Calculated properties

[r2SCAN] Hf-Ir-Cu compound HfIrCu4 in F-43m: wavelength (dip in reflectance) = 580 nm, reflectance (dip in reflectance) = 46 %